DFT results

amorphous SiO2 with 4.1 OH per nm², reaction [C11H19O2]* + Ru(tmm)(CO)3 → [C11H19O2]Ru(tmm)(CO)2* + CO (Ru(tmm)(CO)3 = tricarbonyl(trimethylenemethane)ruthenium) at a full inhibitor layer of 2,2,6,6-tetramethyl-3,5-heptanedione (enol) (bound by Hthd + OH* → C11H19O2* + H2O; 1.4 per nm²), 1.45 nm² cell by HSE06-D3(BJ)//r2SCAN+rVV10 (remark: not checked against measurements; an unconfirmed saddle; one patch of a glass that a learned potential made; the reference layer relaxed to a lower form; the slab has a lower form) → transition-state energy (relative to the separated reactants) 1.99 eV, activation barrier (from the adsorbed state) 2.55 eV